DFT results

r2SCAN molecular dynamics predicts that the recoil ejection of GaF from the surface of reconstructed a-InGaZnO4 surface with OH, where F has displaced OH at 6.9 per square nanometre (kick along the outward normal to the group GaF as a whole with ligands that it shared with its neighbours, which has 3 Ga-O, 1 Ga-F and 1 F-In bonds to the surface and whose Ga lies 1.70 Å below the highest atom, 1.16 nm² cell at 0 K, one trajectory after a recoil of 14.17 eV, the departing fragment being the kicked atoms with any ligands that hung on them, less any that have broken away) (remark: a learned potential made the glass) has a peak restoring force F_max on the ejecting fragment of 6.64 eV/Å and an elevation gain of the outgoing fragment where the pull-back force peaks of 0.61 Å.

r2SCAN molecular dynamics gives the recoil ejection of SiF2 from the surface of α-quartz SiO2(0001) with 9.7 F per nm² (17.83 eV recoil of SiF2 as a whole along the outward surface normal, 2 Si-O bonds to the surface, Si 1.29 Å below the highest atom, 1.44 nm² cell, 0 K, single trajectory, departing fragment = kicked atoms plus any ligands still attached, minus any atoms that broke away) (remark: may be off, as the trajectory didn't conserve energy well) a peak restoring force F_max on the ejecting fragment of 9.44 eV/Å and an elevation gain of the outgoing fragment where the pull-back force peaks of 1.14 Å.